Computed values

Compound, Space group, System, Theory, Remark, Result
rutile-type OsO2, -, -, DFT (PBEsol), -, density of states within about 0.2 eV of the Fermi energy 0.463 states/eV per atom; free-carrier plasma energy averaged over all directions 3.433 eV; unscreened plasma energy in the basal plane 3.472 eV; Drude plasma energy ħω_p along the c axis 3.354 eV; directionally averaged resistivity–mean free path product 15.53 10⁻¹⁶ Ω m²; (ρλ)_ab 15.26 10⁻¹⁶ Ω m²
zinc-blende CdTe, F-43m, "+3.6% biaxial strain in the (001) plane, other dimensions held", DFT (PBEsol), -, average nearest-neighbor distance 2.883 Å; minimum first-shell distance around Te 2.883 Å; maximum distance from Te to its first-shell neighbors 2.883 Å
tetragonal Pd1 Si1 Ti1, P4/nmm, -, MACE-MPA-0 (machine-learned potential), without LO-TO splitting, top zone-centre optical mode 355 cm⁻¹
HfMoN2, P-6m2, on the lattice of HfNbN2, DFT (PBEsol), -, lowest optical phonon frequency at Γ (imaginary shown as negative) 67.87 cm⁻¹